Task: estimate the transition-state theory on optB88-vdW//r2SCAN+rVV10 (no better than guessing on published processes) result for the initial uptake of trimethylaluminium after the inhibitor bis(dimethylamino)dimethylsilane (100 Pa; a full layer wherever it stays) on bare Cu(111) surface relative to amorphous Al2O3 with 7.2 OH nm⁻² (precursor pressure of 10 Pa) (remark: r2SCAN+rVV10 missed its lab check on sticking probabilities; first steps on ideal surfaces, not a film's selectivity; one patch of a glass that a learned potential made; the limits are for a further step that takes 1 s or no time; the slab has a lower form; this approach missed its lab check on selectivity).
Answer: lower bound on the orders of magnitude by which uptake is faster on Cu(111) than on Al2O3 at 150 °C -8.4 and maximum log10 ratio of uptake rates, Cu(111) over Al2O3, at 150 °C (upper bound) 0.2